substitutional C on the Si site near the SiO<sub>2</sub>/4H-SiC(1-100) interface, 2.0 Å into the 4H-SiC from interface 1, at a site bonded to 4 C, Fermi level at the VBM of 4H-SiC, against graphite and Si by HISS (remark: one site in one model; includes a wider rearrangement of the stack; not checked against measurements) => formation energy (q = +2) 4.93 eV
isolated Mg atom on defective free-standing ML 1H-WSe<sub>2</sub> (one V_Se, upper Se sublayer), at its adsorption site for approach from above, sheet supercell of 80 atoms by r2SCAN+rVV10 => energy of the highest occupied state referenced to the atom-side vacuum level -4.66 eV, lowest unoccupied eigenvalue aligned to the electrostatic vacuum potential on the atom's side -3.84 eV